First-principles data

Compound; Case; Functional; Remark; Adsorption energy for molecular (undissociated) adsorption, negative if favourable [eV]
amorphous SiO2 with 4.1 OH per 100 Å² of surface; "tricarbonyl(trimethylenemethane)ruthenium adsorbed on a full inhibitor layer of tris(dimethylamino)(methyl)silane (bound by SiMe(NMe2)3 + H* → SiC5H15N2* + C2H7N; 1.4 per nm²), less one molecule per cell,, in-plane cell area 1.45 nm²"; rev-vdW-DF2//r2SCAN+rVV10; "not checked against measurements; one patch of a glass that a learned potential made; the slab has a lower form"; -0.69